Computed values

crystal  symmetry  system  functional  result
tetragonal Ag₂Pt₉Cr  P4/mmm, tetragonal  non-spin-polarized  LDA (VWN)  electronic density of states near the Fermi level (within about 0.4 eV) 1.150 states/eV per atom
L12 Ir₃Ti  -  at 6 GPa  AM05  electronic density of states near the Fermi level (within about 0.2 eV) 0.673 states/eV per atom; ⟨vF⟩ 4.902 10⁵ m/s
tetragonal In₃AgZr₄  P4/mmm, tetragonal  -  DFT (PBEsol)  mean atomic volume 20.7 A^3/atom
orthorhombic ZnCaSrS₃  Cmcm, orthorhombic  -  HSE12s  calculated Eg^dir 3.635 eV